- GaLa (Pm3̄m, cubic): r²SCAN+SOC formation energy -0.6 eV/atom
- Ag₂F₁₄ZnZr₂ (C2/m, monoclinic): mBEEF (remark: doubtful: it includes the strain energy of another functional's geometry) formation energy -2.9 eV/atom
- Ir₂Pd₃RuSi₃ (Imm2, orthorhombic): r2SCAN meta-GGA formation energy -0.5 eV/atom
- Au₅Ni₄Pd (Cmmm, orthorhombic): r2SCAN meta-GGA formation energy 0.1 eV/atom
- Mg4HgSe5 (R-3m): BLYP (remark: doubtful: it includes the strain energy of another functional's geometry) formation energy -1.1 eV/atom
- Ba₂Hf₃O₉Sr (Cmmm, orthorhombic): DFT (PBEsol) formation energy -3.5 eV/atom
- P₂YbZn₂ (P3̄m1, trigonal): DFT (PBEsol) formation energy -0.7 eV/atom
- Cs2PbSi (Cmcm): DFT (PBEsol) formation energy 0.1 eV/atom
- Nb2Sn3S10 (C2/m): r²SCAN+D3(BJ) formation energy -0.8 eV/atom
- GePtSr₂ (R3m, rhombohedral): optB88-vdW formation energy -0.7 eV/atom
- TiSn3SSe7 (Pm): r²SCAN+D3(BJ) formation energy -0.6 eV/atom
- Br₂Cl₄Zr₃ (P3m1, trigonal): rev-vdW-DF2 formation energy -1.8 eV/atom